Relaxed structures from a DFT study of interstitial F at the Si core of the 90° Shockley partial in SiC (F-43m)

They can include metastable forms and reference structures, such as a clean host or a free molecule. Learned potentials proposed many of the starting structures, and made any amorphous part.

The defect in the dipole's cell (C288FSi288, charge -1), relaxed in r2SCAN:
577
Lattice="15.0888 -15.1411 0.0158 16.9147 15.1411 -0.0209 0 0 12.3218" pbc="T T T"
Si 17.444 -12.28 0.012
C 12.05 -10.413 0.01
Si 13.831 -9.774 0.01
C 8.442 -7.879 0.017
C 13.819 -7.882 0.006
Si 15.603 -7.249 0.005
C 15.642 -5.362 0.004
C 20.924 -5.382 0.005
Si 22.696 -4.787 0.022
Si 6.59 -4.705 0.012
Si 17.429 -4.727 0.002
C 22.751 -2.902 0.023
C 27.842 -2.921 0.007
C 6.495 -2.818 0.007
Si 2.861 -2.195 0.011
Si 14.053 -2.194 0
C 2.596 -0.306 0.032
C 14.338 -0.312 0.001
Si 0.793 0.323 0.004
Si 5.934 0.363 0.006
Si 11.356 0.531 0.032
C 16.299 2.219 -0.004
C 27.263 2.158 0.005
Si 18.098 2.849 -0.007
Si 29.036 2.832 -0.006
Si 12.868 2.91 -0.004
C 18.165 4.739 0
C 23.551 4.686 0.028
C 12.878 4.766 0.002
Si 25.35 5.334 0.005
Si 14.646 5.38 0.001
Si 19.957 5.356 0.004
C 9.339 7.229 -0.003
C 14.639 7.256 0.004
C 19.968 7.256 0.002
Si 11.103 7.845 0.018
Si 16.404 7.887 -0.001
Si 21.755 7.886 0.007
C 11.079 9.708 0.046
C 16.36 9.775 -0.005
C 21.723 9.787 -0.003
Si 12.824 10.35 0.005
Si 18.123 10.409 -0.007
C 18.021 12.299 -0.015
Si 14.465 12.906 -0.018
Si 23.543 2.759 0.065
Si 24.519 -2.326 0.17
F 9.8 0.035 0.235
C 25.056 -0.501 0.605
C 26.589 -0.496 1.316
Si 8.469 0.484 1.338
C 13.045 -12.934 1.547
C 14.732 -10.404 1.549
C 20.023 -10.363 1.533
Si 16.498 -9.766 1.548
C 11.127 -7.884 1.548
C 16.487 -7.883 1.545
C 21.773 -7.884 1.538
Si 12.926 -7.251 1.547
Si 23.544 -7.298 1.549
Si 18.255 -7.245 1.544
C 12.965 -5.352 1.546
C 18.289 -5.367 1.542
C 7.546 -5.297 1.548
Si 9.365 -4.661 1.51
Si 14.772 -4.726 1.546
Si 20.062 -4.749 1.544
C 20.15 -2.868 1.538
C 14.886 -2.836 1.546
C 9.401 -2.73 1.453
Si 11.353 -2.157 1.524
Si 16.702 -2.199 1.536
C 22.176 -0.381 1.489
C 16.958 -0.313 1.527
Si 18.776 0.316 1.499
Si 30.164 0.313 1.512
C 3.245 2.233 1.537
C 13.675 2.227 1.543
C 18.974 2.205 1.528
C 8.44 2.299 1.472
Si 20.801 2.808 1.532
Si 4.964 2.913 1.52
Si 10.218 2.913 1.53
Si 15.454 2.856 1.542
C 15.508 4.742 1.541
C 20.853 4.714 1.543
C 26.243 4.668 1.539
C 10.219 4.765 1.532
Si 6.69 5.403 1.509
Si 11.994 5.37 1.544
Si 17.286 5.371 1.539
C 17.294 7.263 1.54
C 22.667 7.255 1.549
Si 13.748 7.867 1.546
Si 19.073 7.891 1.54
C 13.711 9.745 1.548
C 19.037 9.789 1.536
Si 15.459 10.393 1.536
Si 20.815 10.428 1.535
C 15.364 12.279 1.524
Si 17.101 12.93 1.524
C 16.877 14.822 1.52
Si 14.804 -12.292 1.551
Si 11.127 -9.8 1.552
Si 7.544 -7.231 1.56
C 23.54 -5.45 1.558
Si 25.289 -4.842 1.624
C 3.81 -2.814 1.557
Si 21.922 -2.27 1.553
Si 26.962 -2.332 1.554
Si 5.589 -2.148 1.57
C 5.282 -0.257 1.623
C 11.816 -0.287 1.593
Si 3.442 0.347 1.573
Si 13.578 0.334 1.577
Si 26.264 2.73 1.552
Si 22.656 5.331 1.568
C 11.987 7.233 1.554
C 25.262 -2.999 1.713
C 24.385 2.109 1.656
Si 23.92 0.233 1.868
C 9.095 -0.278 2.915
Si 8.597 -2.125 3.034
C 29.272 -0.337 3.011
Si 21.345 0.271 3.019
Si 27.396 0.265 2.963
Si 7.569 2.958 3.034
C 7.578 4.802 3.044
C 15.705 -12.925 3.091
Si 17.452 -12.28 3.096
C 12.046 -10.421 3.089
C 17.389 -10.399 3.088
Si 13.828 -9.778 3.088
Si 19.142 -9.754 3.084
C 8.441 -7.882 3.097
C 13.819 -7.886 3.086
C 19.127 -7.886 3.083
Si 15.603 -7.251 3.085
Si 20.891 -7.271 3.08
Si 10.234 -7.229 3.085
C 15.644 -5.366 3.083
C 20.901 -5.416 3.084
C 10.256 -5.3 3.073
Si 22.666 -4.846 3.091
Si 12.083 -4.703 3.085
Si 17.428 -4.73 3.081
Si 6.649 -4.641 3.094
C 22.676 -3.021 3.088
C 27.844 -2.906 3.102
C 12.171 -2.805 3.093
C 17.537 -2.846 3.078
C 6.639 -2.665 3.092
Si 2.856 -2.197 3.092
Si 14.037 -2.195 3.09
Si 19.326 -2.219 3.075
C 2.603 -0.306 3.096
C 14.334 -0.313 3.123
C 19.558 -0.333 3.056
Si 0.806 0.325 3.075
Si 16.136 0.326 3.089
Si 10.889 0.359 3.076
C 11.028 2.238 3.064
C 16.304 2.215 3.079
C 21.665 2.16 3.096
C 27.239 2.164 3.065
C 5.816 2.357 3.071
Si 18.101 2.843 3.073
Si 29.025 2.822 3.061
Si 12.813 2.858 3.077
C 12.853 4.735 3.082
C 18.168 4.74 3.078
C 23.549 4.684 3.128
Si 25.351 5.331 3.087
Si 9.347 5.39 3.072
Si 14.628 5.361 3.08
Si 19.963 5.361 3.082
C 9.339 7.243 3.079
C 14.631 7.244 3.084
C 19.979 7.268 3.08
Si 11.108 7.841 3.101
Si 16.399 7.882 3.08
Si 21.772 7.905 3.085
C 11.089 9.694 3.128
C 16.357 9.771 3.076
C 21.759 9.832 3.076
Si 12.824 10.355 3.094
Si 18.12 10.405 3.074
C 18.018 12.296 3.066
Si 14.459 12.915 3.056
Si 5.99 0.507 3.214
Si 23.532 2.76 3.185
Si 24.355 -2.349 3.266
C 23.85 -0.516 3.728
Si 8.107 0.509 4.279
C 22.312 -0.502 4.403
C 26.732 -0.382 4.548
C 13.031 -12.938 4.623
Si 14.799 -12.297 4.629
C 14.729 -10.408 4.629
C 20.026 -10.361 4.632
Si 11.145 -9.777 4.63
Si 16.496 -9.769 4.628
C 11.136 -7.871 4.624
C 16.484 -7.886 4.626
C 21.776 -7.881 4.621
Si 23.546 -7.287 4.636
Si 7.543 -7.231 4.638
Si 12.931 -7.246 4.625
Si 18.253 -7.25 4.623
C 12.969 -5.352 4.621
C 18.285 -5.374 4.622
C 23.543 -5.433 4.643
C 7.548 -5.298 4.634
Si 20.057 -4.763 4.622
Si 9.365 -4.666 4.626
Si 14.774 -4.728 4.622
C 20.137 -2.892 4.618
C 3.803 -2.827 4.624
C 14.891 -2.844 4.622
C 9.403 -2.735 4.626
Si 21.905 -2.327 4.61
Si 26.956 -2.274 4.632
Si 11.303 -2.155 4.648
Si 16.704 -2.202 4.62
Si 5.572 -2.146 4.631
C 16.96 -0.318 4.622
Si 3.408 0.339 4.648
Si 13.457 0.341 4.645
Si 18.756 0.318 4.602
Si 30.143 0.31 4.571
C 3.248 2.232 4.623
C 13.648 2.222 4.619
C 18.961 2.209 4.616
C 8.438 2.319 4.554
Si 15.438 2.847 4.615
Si 20.782 2.822 4.621
Si 26.334 2.809 4.637
Si 4.971 2.915 4.626
Si 10.202 2.898 4.604
C 15.501 4.737 4.62
C 20.846 4.724 4.627
C 26.277 4.713 4.622
C 10.218 4.762 4.609
Si 22.649 5.343 4.648
Si 6.695 5.403 4.599
Si 11.99 5.366 4.625
Si 17.283 5.366 4.619
C 11.988 7.231 4.637
C 17.292 7.258 4.619
C 22.665 7.263 4.63
Si 13.749 7.864 4.626
Si 19.072 7.887 4.619
C 13.714 9.739 4.627
C 19.036 9.784 4.614
Si 15.459 10.394 4.615
Si 20.813 10.423 4.615
C 15.364 12.285 4.602
Si 17.102 12.932 4.603
C 16.877 14.825 4.586
Si 25.298 -4.83 4.683
C 25.276 -2.978 4.739
C 5.16 -0.278 4.685
C 11.579 -0.269 4.681
C 24.556 2.142 4.741
Si 24.986 0.259 4.953
C 7.819 -0.281 5.981
Si 21.52 0.262 6.047
Si 8.321 -2.139 6.103
C 19.65 -0.336 6.099
C 29.353 -0.34 6.126
Si 16.111 0.324 6.147
Si 27.561 0.264 6.081
C 21.698 2.161 6.137
C 5.871 2.259 6.148
Si 7.588 2.934 6.112
C 7.579 4.788 6.131
Si 9.346 5.384 6.149
C 18.025 12.3 6.146
Si 14.465 12.907 6.143
C 15.702 -12.925 6.171
Si 17.45 -12.28 6.174
C 12.049 -10.413 6.172
C 17.39 -10.395 6.169
Si 13.83 -9.774 6.17
Si 19.142 -9.738 6.165
C 8.442 -7.878 6.178
C 13.819 -7.883 6.167
C 19.133 -7.867 6.164
Si 15.603 -7.251 6.166
Si 20.902 -7.252 6.163
Si 10.239 -7.237 6.166
C 15.643 -5.365 6.164
C 20.925 -5.382 6.166
C 10.269 -5.325 6.154
Si 22.697 -4.787 6.182
Si 6.6 -4.694 6.174
Si 12.091 -4.715 6.161
Si 17.43 -4.73 6.162
C 22.752 -2.902 6.184
C 27.842 -2.92 6.167
C 6.523 -2.8 6.169
C 12.199 -2.824 6.157
C 17.544 -2.846 6.158
Si 2.868 -2.195 6.173
Si 14.043 -2.197 6.159
Si 19.338 -2.218 6.151
C 2.607 -0.306 6.192
C 14.309 -0.316 6.156
Si 0.8 0.324 6.164
Si 6.042 0.365 6.186
C 16.291 2.214 6.156
C 27.263 2.158 6.166
C 11.076 2.338 6.154
Si 18.092 2.846 6.154
Si 23.544 2.759 6.225
Si 29.036 2.833 6.155
Si 12.834 2.893 6.159
C 18.162 4.738 6.16
C 23.551 4.686 6.189
C 12.871 4.76 6.165
Si 25.35 5.335 6.166
Si 14.638 5.376 6.162
Si 19.955 5.357 6.165
C 9.34 7.237 6.158
C 14.638 7.254 6.166
C 19.969 7.258 6.163
Si 11.105 7.848 6.18
Si 16.403 7.886 6.16
Si 21.757 7.89 6.168
C 11.08 9.711 6.207
C 16.362 9.775 6.156
C 21.73 9.794 6.158
Si 12.825 10.352 6.165
Si 18.125 10.409 6.154
Si 24.52 -2.326 6.331
Si 10.924 0.491 6.297
C 25.056 -0.501 6.766
Si 8.824 0.502 7.349
C 26.588 -0.496 7.477
C 9.411 -2.726 7.617
C 22.177 -0.381 7.65
C 8.453 2.316 7.635
C 13.045 -12.934 7.707
Si 14.805 -12.291 7.71
C 14.732 -10.404 7.709
C 20.027 -10.365 7.693
Si 11.127 -9.799 7.714
Si 16.499 -9.766 7.708
C 11.127 -7.883 7.709
C 16.487 -7.883 7.706
C 21.774 -7.885 7.7
Si 12.926 -7.251 7.707
Si 23.545 -7.296 7.712
Si 7.545 -7.227 7.721
Si 18.256 -7.245 7.705
C 12.965 -5.354 7.705
C 18.289 -5.367 7.703
C 23.54 -5.449 7.72
C 7.549 -5.292 7.711
Si 9.368 -4.658 7.674
Si 14.772 -4.728 7.704
Si 20.063 -4.75 7.705
C 20.15 -2.868 7.699
C 3.819 -2.81 7.717
C 14.887 -2.84 7.701
Si 21.922 -2.271 7.714
Si 26.961 -2.331 7.715
Si 11.348 -2.152 7.684
Si 16.704 -2.201 7.694
Si 5.605 -2.144 7.731
C 11.775 -0.298 7.74
C 16.965 -0.317 7.674
Si 3.466 0.346 7.724
Si 13.528 0.328 7.709
Si 18.778 0.313 7.653
Si 30.163 0.313 7.67
C 3.254 2.232 7.695
C 13.661 2.22 7.698
C 18.975 2.204 7.686
Si 26.264 2.73 7.713
Si 20.802 2.808 7.692
Si 4.976 2.908 7.68
Si 10.209 2.943 7.687
Si 15.442 2.85 7.699
C 15.504 4.739 7.701
C 20.853 4.715 7.703
C 26.243 4.669 7.7
C 10.223 4.79 7.7
Si 22.657 5.332 7.728
Si 6.695 5.401 7.672
Si 11.996 5.377 7.705
Si 17.283 5.369 7.7
C 11.99 7.24 7.716
C 17.293 7.262 7.701
C 22.669 7.257 7.71
Si 13.75 7.87 7.707
Si 19.073 7.892 7.701
C 13.712 9.747 7.709
C 19.039 9.79 7.697
Si 15.46 10.394 7.697
Si 20.819 10.432 7.697
C 15.365 12.28 7.684
Si 17.101 12.93 7.683
C 16.875 14.822 7.676
Si 25.289 -4.841 7.785
C 5.322 -0.256 7.774
C 24.385 2.109 7.817
C 25.261 -2.998 7.875
Si 23.921 0.234 8.029
C 9.108 -0.268 9.102
Si 27.396 0.265 9.124
C 15.704 -12.925 9.248
C 12.046 -10.42 9.25
C 17.388 -10.399 9.247
Si 13.828 -9.778 9.248
Si 19.142 -9.755 9.242
C 13.819 -7.886 9.247
C 19.127 -7.886 9.243
Si 15.603 -7.251 9.246
Si 20.891 -7.272 9.242
Si 10.234 -7.226 9.247
C 15.643 -5.365 9.244
C 20.901 -5.417 9.246
C 10.256 -5.295 9.237
Si 12.086 -4.705 9.244
Si 17.428 -4.729 9.242
C 12.177 -2.813 9.247
C 17.537 -2.844 9.238
Si 2.855 -2.198 9.248
Si 14.042 -2.195 9.242
Si 19.326 -2.218 9.236
Si 8.606 -2.099 9.193
C 2.598 -0.307 9.239
C 14.36 -0.314 9.236
C 19.558 -0.333 9.214
C 29.272 -0.337 9.171
Si 0.804 0.325 9.227
Si 10.906 0.35 9.244
Si 16.15 0.327 9.228
Si 21.345 0.271 9.179
C 11.031 2.236 9.221
C 16.308 2.216 9.232
C 27.239 2.164 9.225
C 5.817 2.352 9.232
Si 18.103 2.844 9.231
Si 29.025 2.822 9.221
Si 7.577 2.941 9.181
Si 12.813 2.857 9.233
C 12.855 4.735 9.243
C 18.169 4.74 9.237
C 7.58 4.795 9.207
Si 25.351 5.332 9.248
Si 9.345 5.392 9.235
Si 14.629 5.362 9.241
Si 19.964 5.362 9.242
C 9.338 7.245 9.244
C 14.632 7.244 9.245
C 19.98 7.269 9.24
Si 16.399 7.882 9.241
Si 21.773 7.907 9.246
C 16.357 9.771 9.237
C 21.761 9.833 9.238
Si 18.12 10.405 9.234
C 18.017 12.296 9.224
Si 14.459 12.915 9.216
Si 17.452 -12.281 9.251
C 8.442 -7.88 9.258
Si 22.666 -4.846 9.253
Si 6.651 -4.635 9.257
C 22.676 -3.021 9.25
C 27.844 -2.906 9.262
C 6.641 -2.663 9.257
C 21.665 2.161 9.256
Si 23.533 2.761 9.345
C 23.549 4.685 9.289
Si 11.107 7.842 9.262
C 11.089 9.695 9.289
Si 12.824 10.355 9.254
Si 24.355 -2.349 9.428
Si 5.991 0.499 9.376
C 23.849 -0.516 9.89
Si 8.065 0.505 10.44
C 22.311 -0.501 10.565
C 26.732 -0.382 10.709
Si 30.143 0.31 10.731
C 8.436 2.308 10.723
C 16.878 14.825 10.743
C 13.03 -12.938 10.783
Si 14.798 -12.297 10.788
C 14.728 -10.408 10.789
C 20.022 -10.361 10.791
Si 11.145 -9.777 10.791
Si 16.496 -9.769 10.788
C 11.137 -7.871 10.785
C 16.484 -7.885 10.787
C 21.775 -7.884 10.783
Si 23.545 -7.288 10.799
Si 7.544 -7.23 10.798
Si 12.932 -7.245 10.786
Si 18.252 -7.249 10.783
C 12.97 -5.352 10.782
C 18.284 -5.373 10.784
C 23.542 -5.434 10.806
C 7.548 -5.296 10.796
Si 20.056 -4.762 10.783
Si 25.298 -4.83 10.844
Si 9.365 -4.655 10.791
Si 14.774 -4.726 10.782
C 20.135 -2.891 10.78
C 3.792 -2.833 10.784
C 14.892 -2.84 10.781
C 9.401 -2.713 10.796
Si 21.904 -2.326 10.771
Si 26.956 -2.274 10.793
Si 11.332 -2.16 10.801
Si 16.704 -2.198 10.781
Si 5.556 -2.149 10.787
C 5.11 -0.285 10.82
C 11.731 -0.284 10.784
C 16.961 -0.314 10.777
Si 3.379 0.338 10.796
Si 13.553 0.336 10.762
Si 18.757 0.32 10.76
C 3.238 2.232 10.781
C 13.671 2.227 10.772
C 18.963 2.211 10.776
Si 20.783 2.823 10.781
Si 26.334 2.809 10.798
Si 4.961 2.916 10.778
Si 10.2 2.886 10.753
Si 15.455 2.854 10.771
C 15.507 4.741 10.78
C 20.847 4.725 10.787
C 26.277 4.713 10.783
C 10.219 4.751 10.772
Si 22.65 5.344 10.809
Si 6.693 5.399 10.756
Si 11.99 5.365 10.782
Si 17.287 5.368 10.779
C 11.987 7.23 10.798
C 17.293 7.259 10.78
C 22.666 7.263 10.791
Si 13.749 7.864 10.787
Si 19.072 7.887 10.78
C 13.714 9.739 10.787
C 19.033 9.782 10.774
Si 15.459 10.394 10.776
Si 20.809 10.419 10.775
C 15.363 12.285 10.762
Si 17.101 12.932 10.762
C 25.276 -2.978 10.9
C 24.556 2.142 10.902
Si 24.986 0.259 11.114
C 7.65 -0.289 12.179
Si 21.518 0.262 12.209
Si 27.562 0.264 12.243
C 15.698 -12.925 12.332
C 17.388 -10.395 12.33
Si 19.139 -9.737 12.324
C 19.132 -7.867 12.324
Si 20.901 -7.252 12.323
Si 10.239 -7.237 12.326
C 10.27 -5.325 12.315
Si 12.091 -4.717 12.323
C 12.206 -2.823 12.321
C 17.541 -2.842 12.321
Si 8.276 -2.15 12.268
Si 19.336 -2.216 12.312
C 19.645 -0.334 12.262
C 29.355 -0.34 12.287
Si 16.128 0.327 12.312
C 21.697 2.161 12.298
C 5.846 2.26 12.308
C 11.099 2.324 12.311
Si 7.569 2.928 12.258
C 7.573 4.78 12.293
Si 9.343 5.373 12.307
